Q: What does HSE06+D3(BJ) give for AsFCl2 in Cm (remark: doubtful: it relaxed to a cell whose proportions differ from the given one's by over 8%)?
A: The volume per atom is 25.9 A^3/atom.

Task: estimate the MACE-MPA-0 (machine-learned potential) result for PbGe3Te4 in Pm-3m.
Answer: volume per atom 29.5 A^3/atom